{"formula": "ZrHfHgSrO6", "sg": "Pc", "xc": "r2SCAN meta-GGA", "volume [Å³ per atom]": 14}
{"formula": "CuZnAuSiTe4", "sg": "I-4", "case": "temperature: 600, bands: hse06, carriers: electrons, doping: 19", "xc": "AMSET without the carriers' screening of phonons (r²SCAN's bands fitted to HSE06's, with spin-orbit coupling)", "rate at which polar phonons scatter electrons in the pure crystal at 600 K [per ps]": 40.7, "Seebeck coefficient with 10¹⁹ electrons per cm³ at 600 K by AMSET [μV/K]": -315}
{"formula": "AlTlO3", "sg": "P6_3/mmc", "case": "temperature: 300, bands: hse06, carriers: electrons, doping: 19", "xc": "AMSET (r²SCAN's bands fitted to HSE06's, with spin-orbit coupling)", "Seebeck coefficient with 10¹⁹ electrons per cm³ at 300 K by AMSET [μV/K]": -119, "peak power factor with electrons at 300 K by AMSET [μW/(cm K²)]": 4.1, "peak power factor with electrons at 300 K by AMSET along the best axis [μW/(cm K²)]": 4.2, "ratio of the best axis's peak power factor with electrons at 300 K by AMSET to the worst axis's at that doping": 1.1, "peak figure of merit with electrons at 300 K for an assumed lattice": 0.11}
{"formula": "MgNb4O10", "sg": "P1", "xc": "r2SCAN meta-GGA", "formation energy [eV per atom]": -2.9}